Simulation summary

crystal  symmetry  functional  calculated energy band gap [eV]
ScGe2SbTe5  P3m1  HSE06 hybrid DFT  0.65